Simulation summary

We ran r2SCAN on an extra magnesium atom in fluorosilicate glass (SiOF) with F content of 7% (+2 charge state, average over supercells) (remark: the glass is a bond-switching model) and found that its Bader charge of Mg at the start of migration is 1.80 e, its total magnetization at the starting point of the migration path is 0 μ_B, its minimum Mg–neighbour separation at the beginning of the migration path is 2.00 angstrom and its host strain energy at the start of the migration path is 1.97 eV.

We ran scalar-relativistic ωB97M-V on the isolated neutral Be–Zr diatomic system (lowest-lying state found, measured from the free-atom dissociation limit) (remark: not checked against measurements) and found that its E_int at R = 0.8 Å is 86.92 eV, its E_int at R = 0.9 Å is 54.67 eV, its E_int at R = 1 Å is 34.15 eV, its E_int at R = 1.1 Å is 21.36 eV, its E_int at R = 1.2 Å is 13.54 eV and its E_int at R = 1.3 Å is 8.847 eV.

When a Ga atom (bonded to 4 O; 3.55 Å from the defect) at an O vacancy holding one H (charge +1; as H on metal; the missing O was bonded to 3 Ga; nearest metals Ga at 2.0 Å, Ga at 2.4 Å, Ga at 2.5 Å, Ga at 3.1 Å and Zn at 3.5 Å) in Ga-Zn-O in the amorphous phase (Ga:Zn at. ratio 5:1) is calculated with r2SCAN (remark: not checked against measurements; a learned potential made the glass; without the cell's charged background, about 0.2 eV higher per unit of positive charge; with the core hole its sign may differ), the initial-state Ga 1s binding energy relative to the average for gallium in the defect-free film is 0.04 eV and the defect-induced initial-state shift in the Ga 1s binding energy of the same atom is -0.10 eV.

When a C atom (in CH3; bonded to 3 H, and to Al and 2 Ni of the surface) of reacted GaMe3 (split into C2H6Ga (on Ni) and CH3 (on Al and Ni)) on clean NiAl(110) (adsorbed at an areal density of 1.08/nm²) is calculated with PBEsol ΔSCF on r2SCAN+rVV10 geometries (remark: its lab check passed, but had no case like this; other products may be lower), the binding energy Eb of the carbon 1s level with respect to the Fermi energy after calibration to one experimental line is 284.18 eV.

When interstitial Ni in NiSi2 (space group Fm-3m) (in an open site, not as a dumbbell, lowest such form found) is calculated with r2SCAN + dilute-defect thermodynamics with r2SCAN vibrations (remark: not checked against measurements; which defect holds an off-stoichiometry is unsure), the base-10 logarithm of the equilibrium number of defects per lattice site at 400 °C in the stoichiometric compound is -16.9, the log10 ceq (per lattice site) at 400 °C, Ni-rich by 0.2 at.% is -13.8 and the log10 ceq (per lattice site) at 400 °C, Si-rich by 0.2 at.% is -19.1.

We ran ωB97M-V//ωB97X-D3(BJ) on gaseous PdCp(NH2) (name: amido(cyclopentadienyl)palladium) and found that its 2S+1 (ground state) is 1.

We ran rev-vdW-DF2//r2SCAN+rVV10 on Mo(CO)6 adsorbed on a full inhibitor layer of trimethoxy(phenyl)silane (bound by SiPh(OMe)3 → SiC9H13O3* + ½ H2; 1.3 per nm²) on clean Mo(110) surface (lateral cell area: 1.54 nm²) (remark: not checked against measurements) and found that its ΔE_ads for the molecularly adsorbed state (negative = stable) is -0.61 eV.

We ran r2SCAN-D4//ωB97X-D3(BJ) on the ionizing electron–RhH(CO)4 collision in the gas phase that yields the RhH(CO)3 cation, a neutral CO fragment and 2 free electrons (remark: not checked against measurements) and found that its thermochemical threshold Eth(0 K) is 9.64 eV.

When the ligand-exchange pathway from NbI5 + Si2H6 to NbHI4 + SiH3SiH2I in the gas phase is calculated with ωB97X-D3(BJ), the singlet TS entropy relative to isolated reactants (T = 298 K, p = 1 bar) is -171.6 J/(mol K) and the ZPE(TS) − ΣZPE(isolated reactants) for the singlet path is 4.8 kJ/mol.

When a cluster of 6 Bi atoms on Ru(0001) precovered with 0.25 ML of O at hcp sites in a (2×2) pattern (before reaction with the surface) is calculated with r2SCAN+rVV10 (remark: this method missed its lab check; a larger cell may hold a lower, longer shape; the slab's magnetism may be an artefact; the flat form isn't level), the energy of the heaped or upright form less the flat-lying form is -0.04 eV.

We ran HSE06-D3(BJ)//r2SCAN+rVV10 on the reaction BH3(g) → BH2* + H* (dissociative adsorption) at the two atoms of one dimer (bare Si and bare Si) on otherwise Cl-covered Si(001)-2×1 (2.36 nm² cell) (remark: r2SCAN+rVV10 missed its lab check on barriers; a higher saddle may lie on the way; the saddle covers only a later part of the step) and found that its activation barrier relative to the start of the reaction pathway is 0.04 eV, its TS energy vs. separated reactants is -2.23 eV and its ΔE‡_rev is 0.05 eV.

We ran DD-r2SCAN on a Pt_{Ga} center in wurtzite gallium mononitride (energetically preferred configuration in each charge state) (remark: not checked against measurements) and found that its minimum eigenvalue of the elastic dipole tensor P(q = +1), electron chemical potential at the VBM (positive for a defect that expands the host) is 0.7 eV, its middle of the three eigenvalues of the elastic dipole P, charge state q = +1, Fermi level pinned at the VBM, P > 0 for expansion is 9.2 eV and its maximum principal elastic dipole, charge +1, EF − E_VBM = 0 (positive for expansion) is 11.5 eV.

When the L12 Al3Sc(111) / about 5 Å of melt-quenched TaN / L12 Al3Sc(111) junction (mean of 3 small samples, listed from the bottom up, close-packed rows parallel, the two leads aligned) is calculated with r2SCAN + Landauer transport (remark: this method missed its lab check on sharp joins of pure metals; a learned potential made the glass; the film has reacted with the leads), the specific resistance is 3.90 fΩ m².

When an Al_{Mo} center in molybdenite (moly disulfide) (space group P63/mmc) (optimal growth conditions for doping, Al at -3.15 eV and Mo at -2.97 eV on a chemical-potential scale where the pure elements are 0) is calculated with r2SCAN+rVV10 with HSE06 band edges (remark: the defect may not keep this charge in a larger cell; not checked against measurements), the energy of formation for net charge +1 with the electron chemical potential at the VBM is 3.63 eV.

We ran CCSD(T)//ωB97X-D3(BJ) on the gas-phase dissociative ionization e⁻ + Sc(vinyl)Cl2 → Sc(vinyl)Cl⁺ + Cl + 2 e⁻ (remark: not checked against measurements) and found that its thermochemical threshold Eth(0 K) is 11.71 eV.

We ran DD-r2SCAN on a P_{Al} center in alpha-aluminum(III) oxide (overall spin moment 0 μB when the defect charge is +2, 1 μB when it is +1) (remark: one charge is never the lowest (negative U)) and found that its (2+/+) CTL above the VBM is 6.10 eV and its (2+/+) CTL below the CBM is 4.05 eV.

We ran r2SCAN+rVV10 on the reaction B-O + NH3 → B-NH2 + H-O of one molecule with one B-O bond in borosilicate glass with four B to 15 Si (modelled as Si30B8O72) (at one 1.37 Å bond picked for a low transition state, with the attacked B bonded to 3 O, and the leaving O to 1 B and 1 Si at an angle of 124° to the bond) (remark: barely checked against measurements; the glass is a bond-switching model; probably about 0.2 eV too low, to judge by coupled cluster on molecules) and found that its ETS (vs. free gas + empty glass) is 0.29 eV and its activation energy relative to the molecule's lowest-energy state next to the bond is 1.34 eV.

When a 3-atom Mo cluster on TiN(111), with a full layer of F in the places of the next N (lowest form found, unreacted with the surface) is calculated with PBEsol (remark: the same calculation in r2SCAN+rVV10 missed its lab check; rests on an intact structure that is metastable against reacting with the surface; an idealized termination), the Eb/n relative to isolated adatoms (positive = attractive) is 2.78 eV, the single-atom removal energy, referenced to an isolated adatom on the surface is 3.68 eV, the energy per metal atom referenced to the bulk phase of the metal is 4.28 eV and the binding energy per atom relative to free atoms (positive = bound) is 2.84 eV.

We ran HSE06 ΔSCF on r2SCAN geometries on a Zn atom (neighbours O at 1.94, 1.98, 1.99 and 2.44 Å; H at 1.78 Å; nearest metal Ga at 2.92 Å; 1.78 Å from the defect) at an O vacancy holding two H (charge 0; as two H on metals; the missing O was bonded to 2 In and 1 Zn; nearest metals In at 2.1 Å, In at 2.5 Å, Zn at 2.5 Å, Zn at 2.6 Å and Zn at 3.7 Å) in amorphous InGaZnO4 with a low mass density of 4.75 g cm⁻³ (remark: not checked against measurements; a learned potential made the glass) and found that its Zn 2p core-level shift (CLS) from the mean Zn binding energy in the pristine film is 0.40 eV.

When a Si_{N} center in wurtzite aluminium nitride (charge +2, spin 3/2, about C3v symmetry, nucleus: Al with 4 N at 1.85 to 1.94 Å and 1 Al at 2.61 Å, 4.6 Å from the atom with the most spin, mean of 3 alike) is calculated with DD-PBE0 on HSE06 geometries (remark: the sign means little, as η is near 1), the ²⁷Al quadrupolar coupling constant is -8.08 MHz.

When Na on C's site in C (space group Fd-3m) (neutral, 3 unpaired electrons) is calculated with r2SCAN (remark: rough, as a distortion around the defect is nearly unstable), the stretching force constant between sodium and each of its 4 nearest carbon atoms is 19.0 eV/Å².

We ran PBEsol on HSE06 geometries on Mg on Si's site next to a vacancy of Si in 4H-SiC (space group P63mc) (4H polytype, charge +1, spin 3/2, on the quasi-cubic site of Si and the quasi-cubic site of Si, about C1 symmetry, nucleus: Si with 4 C at 1.84 to 1.89 Å, 1.84 Å from the atom with the most spin) (remark: a state with opposed spins is lower; the ground state is unsure) and found that its N↑ − N↓ in the atom's Voronoi cell is 0.013 electrons.

We ran LAK on r2SCAN geometries on GaN (P63mc) with Mg on 6.25% of the Ga sites (2.7×10²¹ cm⁻³) (periodic array of neutral dopants, at the undoped r2SCAN lattice, no spin-orbit coupling) (remark: the same calculation in HSE06 missed its lab check) and found that its computed band gap change of the undoped host at the same hole concentration in a jellium background is 0.060 eV, its absorption-edge blueshift for the pristine host with as many holes and a uniform compensating background is 0.537 eV, its m*_opt (undoped host + jellium, same hole concentration) is 1.47 m0 and its unscreened plasma frequency ħω_p (undoped host, same hole density, compensating jellium) is 1.61 eV.

When an Ir_{Si} center in beta-trisilicon tetranitride (space group P63/m) (overall spin moment 1 μB when the defect charge is 0, 2 μB when it is -1) is calculated with DD-r2SCAN (remark: the spin is unsure; such values missed their lab check), the photoluminescence linewidth at 0 K for recombination of a conduction-band electron with the defect in charge state 0 is 0.52 eV and the free-to-bound emission linewidth at 0 K (hole capture in charge state -1) is 0.51 eV.

We ran PBEsol + defect scattering theory on Ni on Ta's site in Ta (space group Im-3m) and found that its dρ_0/dc (c → 0) is 3.37 μΩ cm per at.%.

We ran r2SCAN on V_O defect in the interface region of a-Al2O3 on a-SiO2 (z = 3.1 Å into a-SiO2 (z = 0 at interface 1), bonding neighbors: 2 Si, EF = 0 at the a-Al2O3 VBM, O2 molecules as chemical potential reference) (remark: one site in one model; includes a wider rearrangement of the stack; not checked against measurements) and found that its ΔEf, charge state +2 is 3.24 eV and its ΔEf, charge state +1 is 4.87 eV.

We ran r2SCAN on a substitutional nitrogen impurity (N_O) in amorphous In-Ga-Zn-O of composition In:Ga:Zn = 1:3:2 (charge -1, as a nitride ion, with N bonded to Ga at 1.84 Å, Zn at 1.92 Å, Ga at 1.95 Å, Zn at 1.99 Å) (remark: a learned potential made the glass) and found that its highest harmonic LVM wavenumber of the defect in a rigid host is 752 cm-1 and its AIM charge q(N) of that atom is -1.58 e.

We ran r2SCAN-D4//ωB97X-D3(BJ) on the prereaction complex for the addition MoOCl3(g) + NH3(g) → Mo(NH2)(OH)Cl3(g) (2S+1 = 2) (remark: not checked against measurements) and found that its H − H(separated reactants) at 298 K is -122.8 kJ/mol.

When the reaction O-SiHCl2* + H → O-SiCl2* + H2 (hydrogen abstraction by a radical; following O-H* + SiHCl3 → O-SiHCl2* + HCl; the grafted Si is bonded to one O of the surface) on α-cristobalite SiO2(101) with 4.9 single silanols per nm² (1.63 nm² cell) is calculated with transition-state theory on RPBE//r2SCAN+rVV10 (remark: not checked against measurements), the log10 of the number of barrier crossings per second per free site from the gas at 1 Torr and 100 °C is 5.1, the log10 of the number of barrier crossings per second per free site from the gas at 1 Torr and 200 °C is 5.3, the log10 of the number of barrier crossings per second per free site from the gas at 1 Torr and 300 °C is 5.5 and the log10 of the number of barrier crossings per second per free site from the gas at 1 Torr and 400 °C is 5.6.

We ran r2SCAN ΔSCF on r2SCAN+rVV10 geometries on a C atom (in C8H11O2Si; bonded to 3 H and O; one of 2 alike) of the adsorbed product of the step O-H* + SiPh(OMe)3 → O-SiPh(OMe)2* + MeOH on surface-hydroxylated m-HfO2(-111) (2.3 OH_t and 2.3 OH_br per nm²) (adsorbed at an areal density of 0.76/nm²) (remark: not checked against measurements; the product may have lower forms) and found that its core-level C 1s binding-energy shift (relative to C bonded to 3 H and O in gaseous SiPh(OMe)3) is -1.18 eV, its initial-state part of the C 1s shift (relative to C bonded to 3 H and O in gaseous SiPh(OMe)3) is 0.14 eV and its final-state (screening) part of the C 1s shift (relative to C bonded to 3 H and O in gaseous SiPh(OMe)3) is -1.32 eV.

When HI* on Al-terminated RuAl(100) is calculated with r2SCAN+rVV10//rev-vdW-DF2 (remark: the same calculation in rev-vdW-DF2 missed its lab check), the surface binding energy of the adsorbate, Eb (negative if bound) is -0.35 eV.

When polar orthorhombic (Pca21) Hf0.5Zr0.5O2 with uncompensated vacancies on 1.56% of the O sites ((001) film at 0% biaxial strain, one quasi-random Hf16Zr16O63 cell, single domain, axis 1 the long one and 3 along the polarization as counted from fluorite) is calculated with r2SCAN+rVV10 (remark: not checked against measurements), the elastic stiffness constant C44 is 93 GPa, the elastic stiffness constant C55 is 95 GPa and the elastic stiffness constant C66 is 134 GPa.